1. MgZn4S5 (magnesium zinc sulfide) (space group P3m1, trigonal): r2SCAN+rVV10 heat of formation -1.09 eV/atom
2. Ni15PtGe4 (nickel platinum germanide) (space group P4/mmm, tetragonal): r2SCAN heat of formation -0.19 eV/atom
3. Mn5C2 (manganese carbide) (space group C2/c, monoclinic): r2SCAN heat of formation 0.00 eV/atom
4. LaZrIr (space group P4/nmm): r2SCAN+D4 heat of formation -0.74 eV/atom